## ReGaGe (I4mm)
DFT (r2SCAN) results
number of 5d electrons per rhenium atom in filled states: 6.2
band center ε_5d − E_VBM of occupied Re states: -2.78 eV
number of 4s electrons per gallium atom in filled states: 1.0
band center ε_4s − E_VBM of occupied Ga states: -7.16 eV
number of 4p electrons per gallium atom in filled states: 2.1
band center ε_4p − E_VBM of occupied Ga states: -4.96 eV

## NbV2Sn (P4/mmm)
DFT (r2SCAN) results
imaginary part of the dielectric constant due to interband transitions at 0.5 eV: 23
imaginary part of the dielectric constant due to interband transitions at 0.75 eV: 31
imaginary part of the dielectric constant due to interband transitions at 1 eV: 31
imaginary part of the dielectric constant due to interband transitions at 1.25 eV: 28
imaginary part of the dielectric constant due to interband transitions at 1.5 eV: 32
imaginary part of the dielectric constant due to interband transitions at 2 eV: 30

## YRhGe (Cmcm)
DFT (r2SCAN) results
interband ε2 averaged over 800–2500 nm: 25

## Mg2VBr6 (P-31m, no. 162)
r²SCAN+U+rVV10 shifted to the HSE06 gap results
long-wavelength refractive index: 1.86
ε∞: 3.44
n at 589 nm: 1.89
static electronic birefringence: 0.037
birefringence (λ = 589 nm): 0.041
Abbe number Vd: 39

## Ca2Cu3Ga4 (Fmmm, no. 69)
DFT (r2SCAN) results
hyperbolic bandwidth: 0.00 eV
interband ε2 averaged over 800–2500 nm: 50

## CaIrGe (P2_1/c, no. 14), 193Ir Mössbauer parameters
DFT (r2SCAN) results
Ir Mössbauer isomer shift with respect to iridium metal: 0.05 mm/s

## Rb3YNp2Te6 (C2/m, no. 12)
r²SCAN+rVV10 results
magnitude of the Np spin magnetic moment with spin-orbit coupling: 3.72 Bohr magnetons

## K2SmHoTe4 (P2/m, no. 10)
r²SCAN+rVV10 results
mh* (∥ a): 0.37 m_0
hole eff. mass (b direction): 0.37 m_0
hole effective mass mh* normal to the (001) plane: 2.2 m_0

## Ti6FeIn2 (Amm2, no. 38)
DFT (r2SCAN) results
heat of formation: -0.1 eV per atom

## K4U3PuS8 (R-3m)
r²SCAN+rVV10 results
number of 5f electrons per plutonium atom in filled states: 5.4
band center ε_5f − EF of occupied Pu states: -1.05 eV
number of 3p electrons per sulfur atom in filled states: 4.7
band center ε_3p − EF of occupied S states: -3.85 eV

## BaSr2MgSe4 (Cmcm, no. 63)
DFT (r2SCAN) results
r²SCAN bandgap excluding SOC: 2.41 eV

## Na2BaCeF8 (I-4m2, no. 119)
DFT (r2SCAN) results
nearest-neighbour Ce–F distance: 2.28 Å
nearest-neighbour Na–F distance: 2.50 Å
nearest-neighbour Ba–F distance: 2.60 Å

## Fe2Pd9Sb (P4/mmm)
DFT (r2SCAN) results
number of 5p electrons per antimony atom in filled states: 3.1
band center ε_5p − EF of occupied Sb states: -4.88 eV

## NiNp3O10 (P-1, no. 2)
r²SCAN+U results
EFG Vzz (Ni): 5.66 ×10²¹ V/m²
EFG asymmetry (Ni): 0.31
absolute value of the nuclear quadrupole coupling constant of nickel: 22.2 MHz
maximum nickel nuclear quadrupole resonance (NQR) frequency: 11.3 MHz

## CuZnP2O7 (P-1)
hybrid DFT (HSE06) results
calculated E_gap: 4.2 eV

## Y2Ni3ZnSn4 (P-4m2, no. 115)
DFT (r2SCAN) results
number of 4d electrons per yttrium atom in filled states: 2.2
band center ε_4d − EF of occupied Y states: -2.41 eV
number of 3d electrons per nickel atom in filled states: 9.0
band center ε_3d − EF of occupied Ni states: -1.88 eV
number of 3d electrons per zinc atom in filled states: 9.9
band center ε_3d − EF of occupied Zn states: -7.85 eV

## PdPuI6 (C2/m, no. 12)
r²SCAN+rVV10 results
[10−1] hole mass: 0.59 m_0
[101] hole mass: 7.1 m_0
hole eff. mass (b direction): 29 m_0

## Y3PdAl3Sn2 (P-62m, no. 189)
DFT (r2SCAN) results
remark: metallic, and in good metals electrons carry most of the heat
B/G ratio: 1.72
longitudinal sound velocity: 4.98 km/s
transverse speed of sound: 2.85 km/s
Debye velocity: 3.17 km/s
Debye temperature: 337 K
lower limit of lattice thermal conductivity: 0.76 W/m-K

## La2GaSi3 (Imm2, no. 44)
DFT (r2SCAN) results
atomic volume: 22 Å^3/atom

## CaPt2Au4 (I4/mmm, no. 139)
DFT (r2SCAN) results
average Bader volume per Ca atom: 12.9 Å3
average Bader volume per Pt atom: 18.2 Å3
average Bader volume per Au atom: 20.1 Å3

## SrIr5Zn7 (Imm2, no. 44)
DFT (r2SCAN) results
heat of formation: -0.3 eV per atom

## Sc3SbTe3 (I4_132, no. 214)
r²SCAN+rVV10 results
B/G ratio: 1.55
longitudinal sound velocity: 4.14 km/s
transverse speed of sound: 2.44 km/s
Debye velocity: 2.70 km/s
Debye temperature: 264 K
lower limit of lattice thermal conductivity: 0.54 W/m-K

## Ca2Pt6Sb (C2/m, no. 12)
DFT (r2SCAN) results
nearest-neighbour Pt–Sb distance: 2.59 Å
nearest-neighbour Ca–Pt distance: 2.99 Å

## Y2MgS3 (I4/mmm, no. 139)
DFT (r2SCAN) results
N(EF): 0.25 per eV per atom

## Ba6As2PN (P21/c)
r²SCAN+rVV10 results
EFG Vzz (As): -3.59 ×10²¹ V/m²
EFG asymmetry (As): 0.26
absolute value of the nuclear quadrupole coupling constant of arsenic: 27.0 MHz
maximum arsenic nuclear quadrupole resonance (NQR) frequency: 13.7 MHz
EFG Vzz (P): 1.92 ×10²¹ V/m²
EFG asymmetry (P): 0.31

## La12MgNi5 (Immm)
DFT (r2SCAN) results
N(EF): 0.91 per eV per atom

## Mg2Ir5ZnP2 (P4/mbm, no. 127)
DFT (r2SCAN) results
avg. Bader charge (Mg): 1.68 e
avg. Bader charge (Ir): -0.74 e
avg. Bader charge (Zn): 0.45 e
avg. Bader charge (P): -0.04 e

## Ca2AgGa3 (Fmmm, no. 69)
DFT (r2SCAN) results
atomic volume: 22 Å^3/atom

## Li2PbThS4 (P2/m, no. 10)
r²SCAN shifted to the HSE06 gap results
calculated absorption edge offset above Eg: 1.02 eV
energy at which direct absorption first reaches 10 per micrometre: 3.63 eV
α_direct at λ = 589 nm: 0.00 per μm
ideal solar cell efficiency η (thickness L = 0.5 μm, direct absorption): 3.2 %

## Ba2Cu3InGe4 (P-4m2)
DFT (r2SCAN) results
bare Drude plasma energy: 4.01 eV
unscreened plasma energy (minimum over polarisation directions): 2.38 eV
lowest-energy plasmon: 12.28 eV
absorptance averaged over the solar spectrum in the opaque limit: 46 %
light transmittance τv of a 10 nm layer: 31 %
hyperbolic bandwidth: 0.00 eV

## Ba4SbPO (I4mm, no. 107)
r²SCAN+rVV10 results
electron effective mass in the ab plane: 0.22 m_0
electron effective mass me* along the c direction: 0.97 m_0

## KLiSi2O5 (P2_1, no. 4)
DFT (r2SCAN) results
absolute value of the nuclear quadrupole coupling constant of lithium: 0.194 MHz
maximum lithium nuclear quadrupole resonance (NQR) frequency: 0.103 MHz